DFT results

| formula | space group | system | method | remark | result |
|---|---|---|---|---|---|
| Na₃HfF₈ | Cmcm, #63 | - | DFT-PBE | - | D_calc 3.416 g/cm³; nearest-neighbor distance averaged over all atoms 2.089 Å; a-axis lattice constant 7.534 Å; c lattice constant 7.126 Å |
| Sn₂SbNbO₆ | Pmm2, #25 | - | DFT-PBEsol | - | N(E) within ~0.2 eV of EF 0.238 states/eV per atom |
| spinel ZnIn₂O₄ | Fd3̄m, #227 | - | AM05 | - | theoretical minimum direct energy gap 1.155 eV |
| ordered Mg₀.₂₅Hg₀.₇₅S | Pm, #6 | - | DFT (r2SCAN) | - | a-axis lattice constant 6.766 Å; b-axis length 4.161 Å; c lattice constant 7.163 Å; D_calc 6.211 g/cm³; nearest-neighbor distance averaged over all atoms 2.510 Å; lattice angle β of the conventional cell 90.04 deg |
| ordered InP₀.₂Sb₀.₈ | R3m, #160 | - | PBE+D3 | - | V/N 33.8 Å^3/atom |
| ordered WGe₀.₅Si₁.₅ | C2/m, #12 | +1.5% [100] uniaxial strain | RPBE | - | N(E) within ~0.4 eV of EF 0.172 states/eV per atom |
| Y3Fe5GeO14 | P3 | - | PBE+U | - | magnetic moment per atom 0.22 μ_B/atom |
| TiHf₂NbO₈ | Cmm2, #35 | - | optB88-vdW | - | formation enthalpy -3.47 eV atom⁻¹ |
| VMn | Pm3̄m, #221 | -3% biaxial strain in (001), no Poisson relaxation | PET-OMat-S (machine-learned potential) | - | strain energy per atom 40.47 meV per atom; average in-plane stress (tensile positive) -19.68 GPa |
| HgMn₂O₄ | C2/c, #15 | - | WC | - | maximum atom-resolved spin moment 3.595 Bohr magnetons |
| Ga₃SbTe₆ | R3m, #160 | - | r2SCAN+D3(BJ) | - | N(E) within ~0.2 eV of EF 0.315 states/eV per atom |
| CdMnSeTe | R3m, #160 | - | SCAN | not the ground state | maximum atom-resolved spin moment 4.442 Bohr magnetons |
| ordered Ga₀.₅Al₀.₅Sb | P4̄m2, #115 | ε = +3% along [110], all other strain components zero | hybrid DFT (HSE06) | - | theoretical E_gap 0.68 eV |
| cubic perovskite PbHfO₃ | - | - | DFT-PBEsol | doubtful | harmonic average of the effective mass of holes over crystal directions 0.462 m0 |
| ordered Ge₁.₅Si₁.₅N₄ | P6̄, #174 | - | DFT-PBEsol | without LO-TO splitting | maximum zone-center phonon frequency (no LO-TO splitting) 977 cm⁻¹ |
| TiIr₃O₈ | C2/m, #12 | under an applied pressure of 10 GPa | DFT-PBE | - | N(E) within ~0.4 eV of EF 0.395 states/eV per atom |